Simulation summary

compound	space group	theory	remark	net spin moment [μB per atom]
α-K2CO3	-	r2SCAN meta-GGA	-	0.00
rhombohedral Rh4Ti3Li	R-3m	r2SCAN meta-GGA	-	0.00
tetragonal AgPd3Zr6Hf2	P4/mmm	r2SCAN meta-GGA	-	0.00
hexagonal La2O3	P-3m1	r2SCAN+rVV10	-	0.00
monoclinic NiCaSi	P21/c	r2SCAN meta-GGA	-	0.00
triclinic Na2Cu(C3H2O3N3)4·6H2O	P-1	r2SCAN+rVV10	the magnetic order is undecided	0.02
rhombohedral HfS2	R-3m	r2SCAN+rVV10	-	0.00
NdHoZr2O7	Imma	r2SCAN meta-GGA	4f moments left out	0.00
orthorhombic CdYCsTe3	Cmcm	r2SCAN meta-GGA	-	0.00
tetragonal Ir14Ni	P42/mnm	r2SCAN meta-GGA	-	0.00
orthorhombic ErLaO3	Pnma	r2SCAN meta-GGA	4f moments left out	0.00
trigonal TeSe	P3121	r2SCAN+rVV10	-	0.00